DFT results

1. Al2Ge2Pd (P-3m1, No. 164): PET-OMat-S (machine-learned potential) lowest optical phonon at the zone centre (negative if imaginary) 89.33 cm⁻¹
2. AlLaSi (I4_1md, No. 109), +1% (001) biaxial strain: PET-OMat-S (machine-learned potential) lowest optical phonon at the zone centre (negative if imaginary) 101.7 cm⁻¹
3. Mo3O12W (Pm, No. 6): r²SCAN+rVV10 lowest optical phonon at the zone centre (negative if imaginary) 47.08 cm⁻¹
4. Ba2O6SbTa (Fm-3m, No. 225): MACE-MPA-0 (machine-learned potential) lowest optical phonon at the zone centre (negative if imaginary) -98.35 cm⁻¹
5. CrMo2P4Ta (Pmm2, No. 25): PET-OMat-S (machine-learned potential) lowest optical phonon at the zone centre (negative if imaginary) 82.65 cm⁻¹
6. MgI2 (P63mc): PBE+D3(BJ) lowest optical phonon at the zone centre (negative if imaginary) 18.35 cm⁻¹, mean electronic relative permittivity 4.347, long-wavelength refractive index (mean over directions) 2.085, birefringence (extraordinary less ordinary index) -0.118
7. Ag2Sc (I4/mmm, No. 139), uniaxial strain ∥ [110]: +1.5%, transverse dimensions constant: PET-OMat-S (machine-learned potential) lowest optical phonon at the zone centre (negative if imaginary) 109.5 cm⁻¹
8. SnGeSi2Se8 (Pmmm): MACE-MPA-0 (machine-learned potential) lowest optical phonon at the zone centre (negative if imaginary) -74.48 cm⁻¹